DFT results

HSE06-D3(BJ)//r2SCAN+rVV10 with a ωB97M-V cluster correction predicts that the etch step (*O)SiF3 + HCl(g) → *OH + SiClF3(g) (HCl breaking the last Si-O back bond; once the site has reacted with 2 HF) on α-cristobalite SiO2(101) with 4.9 NH2 per 100 Å² (1.63 nm² surface cell) (remark: not checked against measurements; a better way to the gas may need less; the surface is metastable, as it has a lower form) has a desorption energy of the gas-phase product of 0.48 eV.